Computed values

compound	system	method	remark	stable charge state across the band gap of monolayer WS2 [e]
O dangling bond (backed by three Hf) with F in place of the O near the interface of amorphous HfO2 on monolayer WS2	in the amorphous HfO2, 1.5 Å away from interface 2	HISS	one site in one model; shallow levels aren't counted	0.00